| formula | symmetry | functional | lowest zone-center optical phonon frequency (negative if imaginary) [cm-1] |
|---|---|---|---|
| GeBi3SbS7 | P3m1 | rVV10 | -55.90 |